Cs2CdSe2O6 (space group R-3m) by DFT (LDA) → average electron effective mass 0.62 m₀
Ag3Cl2Br (space group P-6m2) by DFT-PBEsol → average electron effective mass 0.22 m₀
Cd2ZnS3 (space group I-4m2) by DFT-PBEsol → average electron effective mass 0.13 m₀
B3 AlP by DFT-r2SCAN → average electron effective mass 0.32 m₀
rhombohedral In2O3, -1.5% uniaxial deformation along [0001] by DFT-PBEsol → average electron effective mass 0.16 m₀ [experiment: unstrained In2O3 (cubic, Ia-3): electron mass 0.3 m_e]
Ba3WS6 (space group Fm-3m) by DFT-r2SCAN → average electron effective mass 0.41 m₀
CdAl4O7 (space group C2/c), -1.2% uniaxial strain along [100] by rSCAN → average electron effective mass 0.42 m₀
Y3Sc2InN6 (space group Pm), +3.6% shear strain between [100] and [010] by DFT-PBEsol → average electron effective mass 0.24 m₀
CdZn5S3Se3 (space group Cm), -1% isotropic strain within the (001) plane by DFT-PBE → average electron effective mass 0.13 m₀
Zr3SiO8 (space group Pmmm), with the lattice vectors of Zr3TiO8 by DFT-PBEsol → average electron effective mass 0.97 m₀
In8Se5S3 (space group P3m1) by PBE+D3(BJ) → average electron effective mass 0.09 m₀
InAlO3 (space group R32), +0.75% uniaxial deformation along [0001] by optB88-vdW → average electron effective mass 0.25 m₀